Calculated properties

ZnNiH₃ [Pm3̄m] was studied in hybrid DFT (HSE06), where its lowest optical phonon frequency at Γ (imaginary shown as negative) equals -81.31 cm^-1.

LaPtP [P6̄m2] was studied in DFT (PBEsol), where its lowest optical phonon frequency at Γ (imaginary shown as negative) equals 39.93 cm^-1.

Ba₄PoTe₃ [Pm3̄m] ((001) in-plane biaxial strain of +1.6%) was studied in DFT (r2SCAN), where its lowest optical phonon frequency at Γ (imaginary shown as negative) equals 38.17 cm^-1, its mean high-frequency relative permittivity equals 5.391 and its long-wavelength refractive index n_∞ averaged over polarisation directions equals 2.322.

Pt₅GaP [P4/mmm] was studied in DFT (r2SCAN), where its lowest optical phonon frequency at Γ (imaginary shown as negative) equals 57.72 cm^-1.

Ba₂AgSb [Fm3̄m] was studied in DFT (r2SCAN), where its lowest optical phonon frequency at Γ (imaginary shown as negative) equals 56.30 cm^-1, its κ_l,avg (300 K) equals 1.179 W/m·K and its directionally averaged lattice thermal conductivity at 300 K without isotope scattering equals 1.183 W/m·K.

PtAg₃ [Pm3̄m] (-1% [001] uniaxial strain) was studied in DFT (PBEsol), where its lowest optical phonon frequency at Γ (imaginary shown as negative) equals 115.9 cm^-1.

MgPb3Ga4O10 [P1] was studied in DFT (PBEsol), where its lowest optical phonon frequency at Γ (imaginary shown as negative) equals 43.66 cm^-1, its mean high-frequency relative permittivity equals 4.685 and its long-wavelength refractive index n_∞ averaged over polarisation directions equals 2.164.

Within hybrid DFT (HSE06), Hf2NiAl3 [R-3m] is found to have a lowest optical phonon frequency at Γ (imaginary shown as negative) of 117.3 cm^-1.